First-principles data

InGaZnO4 (amorphous, low density, 5.24 g/cm³), O atom (bonded to 2 Ga and 1 Zn at 1.83 to 1.92 Å), defect-free, melt-quenched sample 2
functional: r²SCAN with semicore states
remark: such values missed their lab check; a learned potential made the glass
C_Q(¹⁷O): 5.40 MHz